orthorhombic CaO6PbZr2 [Cmmm, orthorhombic] | MACE-MPA-0 (machine-learned potential) | lowest optical phonon frequency at Γ (imaginary shown as negative) -112.6 cm⁻¹
trigonal MgO2Zn [P3m1, trigonal], +2.4% biaxial (0001) strain at constant perpendicular cell length | PET-OMat-S+D3(BJ) (machine-learned potential) (remark: without LO-TO splitting) | ω_max(Γ) 498 cm⁻¹
rhombohedral La2O6TiZn [R-3, rhombohedral] | GGA-PBEsol | formation energy per atom -3.1 eV atom⁻¹
hexagonal gallium phosphide | LDA | Debye temperature Θ_D from the average sound velocity 437.0 K; vs expt.: GaP (sphalerite, F-43m): Debye temperature 446 K
hexagonal MoSeTe [P-6m2, hexagonal] | LDA+SOC | calculated band gap 0.4 eV
tetragonal Fe6NiPt [P4/mmm, tetragonal] | WC | electronic DOS in a window of about ±0.2 eV centered on the Fermi energy 1.023 states/eV per atom | spin polarization near E_F -50.29 % | highest spin magnetic moment among all atomic sites 2.703 μ_B
BaSrFe4Se6 [Amm2], spins ferromagnetic | GGA-PBE | a-axis length 5.348 angstrom | b-axis length 9.085 angstrom | c-axis lattice parameter 12.14 angstrom | ρ_calc 5.194 g/cm^3 | average nearest-neighbor distance 2.578 angstrom
tetragonal NiSiTi2 [I-4m2, tetragonal] | GGA-PBEsol | formation energy per atom -0.5 eV atom⁻¹
tetragonal AgAl4Cu11 [P-4m2, tetragonal] | EAM (force field) (remark: doubtful: it relaxed to a cell whose proportions differ from the given one's by over 8%) | bulk modulus B 102 GPa
tetragonal N3O4Sc3Si2 [I-4m2, tetragonal] | r²SCAN (remark: doubtful) | hole conductivity effective mass (directional harmonic mean) 1.101 m₀
B2 CoTi [Pm-3m, cubic], -2.25% [111] uniaxial strain | PET-OMat-S (machine-learned potential) | energy difference ΔE with respect to the unstrained lattice 3.897 meV per atom | tension-positive uniaxial stress -4.223 GPa
tetragonal C8Hf5Nb3 [P4/mmm, tetragonal], ordered P4/mmm structure with 17% unlike-atom pairs | GGA-PBEsol | a-axis length 3.218 angstrom | c-axis lattice parameter 18.20 angstrom | ρ_calc 11.16 g/cm^3 | average nearest-neighbor distance 2.244 angstrom
tetragonal InN2Sc [P4/mmm, tetragonal] | GGA-PBEsol | calculated band gap 0.6 eV
S4SnZr, two-dimensional (2D) nanosheet | GGA-PBEsol | average nearest-neighbor distance 2.547 angstrom | separation of the outermost nuclei along the surface normal 2.932 angstrom | a-axis length 3.628 angstrom | b-axis length 6.379 angstrom | average distance from the Zr site to its 6 nearest neighbors 2.566 angstrom
monoclinic Co3LiO6 [C2/m, monoclinic] | PET-OMat-S (machine-learned potential) | cell volume per atom 10 Å^3/atom
tetragonal AgZr2 [I4/mmm, tetragonal], at a pressure of 1.5 GPa | GGA-PBEsol | a-axis length 3.193 angstrom | c-axis lattice parameter 11.95 angstrom | ρ_calc 7.916 g/cm^3 | average nearest-neighbor distance 2.976 angstrom | average distance from the Zr site to its 12 nearest neighbors 3.083 angstrom; vs expt.: AgZr2 (MoSi2 type, I4/mmm) at ambient pressure: a = 3.246, c = 12.004 Å